Simulation summary

* pristine p(2×2)-reconstructed Ge(100) with buckled dimers, surface Ge atom (bonded to 3 Ge, and to Al of the adsorbate; 0.3 Å below the adsorbate-free surface's top heavy atom) beside intact adsorbed AlCl3, surface coverage 0.78 nm⁻²: HSE06 ΔSCF on r2SCAN+rVV10 geometries (remark: its lab check passed, but had no case like this; a 3p hole stands in for the 3d one) Ge 3d5/2 core ionization energy (relative to the vacuum level of the surface with no adsorbate, calibrated using one experimental peak) 33.68 eV, Ge 3d5/2 binding energy shift relative to the substrate peak -0.14 eV